{"compound": "a-SiO2 with a surface OH coverage of 4.1 per nm²", "system": "reaction O-H* + HfCpCl3 → O-HfCl3* + CpH (HfCpCl3 = trichloro(cyclopentadienyl)hafnium) at a full inhibitor layer of acetic acid (bound by AcOH + OH* → C2H3O2* + H2O; 3.4 per nm²), less one molecule per cell,, surface cell area 1.45 nm²", "method": "r2SCAN+rVV10", "remark": "not checked against measurements; one patch of a glass that a learned potential made; the slab has a lower form", "ETS − E(separated reactants) [eV]": 0.39, "activation energy from the adsorbed state [eV]": 1.33, "transition-state energy difference between the inhibited and uninhibited surfaces (inhibited − uninhibited, each at its best site) [eV]": 0.42, "reaction energy to the adsorbed products, relative to the separated reactants [eV]": -0.87, "overall reaction energy, separated reactants to separated products [eV]": -0.68}
{"compound": "a-Al2O3 with a surface OH coverage of 7.2 per nm²", "system": "reaction [C6H5N]H* + Mo(NtBu)2(NMe2)2 → [C6H5N]Mo(NtBu)2(NMe2)* + HNMe2 (Mo(NtBu)2(NMe2)2 = bis(tert-butylimido)bis(dimethylamido)molybdenum) at a full inhibitor layer of aniline (bound by aniline + OH* → C6H6N* + H2O; 4.5 per nm²), less one molecule per cell,, surface cell area 1.11 nm²", "method": "HSE06-D3(BJ)//r2SCAN+rVV10", "remark": "not checked against measurements; one patch of a glass that a learned potential made; the slab has a lower form", "ETS − E(separated reactants) [eV]": 1.86, "reaction energy to the adsorbed products, relative to the separated reactants [eV]": 1.55, "overall reaction energy, separated reactants to separated products [eV]": 1.21}
{"compound": "clean Ru(0001) surface", "system": "reaction [C6H6N]* + RuCpEt(CO)2 → [C6H6N]Ru(C5H5)Et(CO)* + CO (RuCpEt(CO)2 = dicarbonyl(cyclopentadienyl)(ethyl)ruthenium) at a full inhibitor layer of aniline (bound by aniline → C6H6N* + ½ H2; 1.9 per nm²), surface cell area 1.57 nm²", "method": "rev-vdW-DF2//r2SCAN+rVV10", "remark": "not checked against measurements", "ETS − E(separated reactants) [eV]": 0.80, "activation energy from the adsorbed state [eV]": 2.29, "reaction energy to the adsorbed products, relative to the separated reactants [eV]": -1.34, "overall reaction energy, separated reactants to separated products [eV]": 0.86}
{"compound": "amorphous Si3N4 with 4.3×10¹⁴ cm⁻² NH2 and 4.3×10¹⁴ cm⁻² NH", "system": "reaction [C2F3O2]* + Hf(NMe2)4 → NMe2* + [C2F3O2]Hf(NMe2)3 (Hf(NMe2)4 = tetrakis(dimethylamido)hafnium) at a full inhibitor layer of CF3COOH (bound by CF3COOH + NH2* → C2O2F3* + NH3; 3.4 per nm²), less one molecule per cell,, surface cell area 1.16 nm²", "method": "rev-vdW-DF2//r2SCAN+rVV10", "remark": "not checked against measurements; an unconfirmed saddle; its edge-sharing tetrahedra may be unusually reactive; one patch of a glass that a learned potential made; the slab has a lower form", "ETS − E(separated reactants) [eV]": 1.54, "activation energy from the adsorbed state [eV]": 2.21}
{"compound": "a-HfO2 with a surface OH coverage of 6.7 per nm²", "system": "reaction O-H* + HfCpCl3 → O-HfCl3* + CpH (HfCpCl3 = trichloro(cyclopentadienyl)hafnium) at a full inhibitor layer of bis(dimethylamino)dimethylsilane (bound by SiMe2(NMe2)2 + H* → SiC4H12N* + C2H7N; 1.7 per nm²), surface cell area 1.19 nm²", "method": "HSE06-D3(BJ)//r2SCAN+rVV10", "remark": "not checked against measurements; one patch of a glass that a learned potential made", "ETS − E(separated reactants) [eV]": 0.64, "activation energy from the adsorbed state [eV]": 1.39, "transition-state energy difference between the inhibited and uninhibited surfaces (inhibited − uninhibited, each at its best site) [eV]": 1.95, "reaction energy to the adsorbed products, relative to the separated reactants [eV]": -1.07, "overall reaction energy, separated reactants to separated products [eV]": -0.35}
{"compound": "bare W(110)", "system": "reaction [C4H12NSi]* + Mo(NtBu)2(NMe2)2 → NMe2* + [C4H12NSi]Mo(NtBu)2(NMe2)* (Mo(NtBu)2(NMe2)2 = bis(tert-butylimido)bis(dimethylamido)molybdenum) at a full inhibitor layer of bis(dimethylamino)dimethylsilane (bound by SiMe2(NMe2)2 → SiC4H12N* + C2H6N*; 1.3 per nm²), 1.48 nm² cell", "method": "r2SCAN+rVV10", "remark": "not checked against measurements; a higher saddle may lie on the way", "ETS − E(separated reactants) [eV]": 2.70, "activation energy from the adsorbed state [eV]": 3.48}